DFT results

compound & space group & method & colour CIELAB (L*) & colour CIELAB (a*) & colour CIELAB (b*) & colour CIELAB (C*) \\
\hline
La$_2$PdGe$_3$ & Imm2 & DFT (r2SCAN) & 75 & -1 & 3 & 3 \\